Simulation summary

compound & system & theory & remark & reactant-state energy measured from the neutral passivated site and a gas-phase H₂ molecule at infinite separation [eV] & energy of the transition state with respect to a lone neutral passivated site and a free H₂ molecule [eV] & final-state energy relative to the isolated neutral passivated site and gas-phase H₂ [eV] \\
\hline
a Si dangling bond (backed by three Si) near the interface of SiO2 on Si0.75Ge0.25(001) strained to Si & 0.8 Å into the Si0.75Ge0.25 from interface 2, total charge 0, reaction: Si-H + H′2 → Si-H′ + HH′ & r²SCAN & one path at one site in one model; the same calculation in HSE06 missed its lab check & 0.26 & 2.71 & 0.26 \\